First-principles data

Formula, Symmetry, Case, Functional, Intragrain lattice thermal conductivity along a for a grain size of 100 nm [W/m·K], Lattice thermal conductivity κ_L of an individual 100 nm crystallite along the b axis [W/m·K], Lattice thermal conductivity along the c axis within a single 100 nm grain [W/m·K]
MgHfN2, R-3m, at 300 K, r2SCAN, 14, 14, 5.2
Sr3Ge2B6O16, P-1, at 300 K, r2SCAN, 2.9, 1.9, 3.1
rhombohedral La2CoFeO6, R-3, T = 300 K, r²SCAN+U, 2.7, 2.7, 3.1
MgBe2N2, P-3m1, at 600 K, r2SCAN, 17, 17, 9.2
NbO2, C2/m, at 600 K, r2SCAN, 3.5, 4.8, 3.1
tetragonal CrTiWO6, P42nm, T = 300 K, r²SCAN+U, 5.8, 5.8, 5.2
orthorhombic RbAgThSe3, Cmcm, T = 300 K, r²SCAN+rVV10, 1.7, 0.42, 1.4
orthorhombic CuPtPS2, Cmc21, T = 300 K, r2SCAN, 10, 2.5, 7.2
orthorhombic VSbSe3, Pnma, T = 600 K, r²SCAN+rVV10, 0.58, 2.2, 0.36
Ga2Se5, I4/m, at 600 K, r²SCAN+rVV10, 1.1, 1.1, 1.7
rhombohedral ZnMn2SnO6, R3, T = 300 K, r²SCAN+U, 4.0, 4.0, 2.9
Ca4Sn3GeN8, R-3m, at 300 K, r2SCAN, 3.4, 3.4, 2.2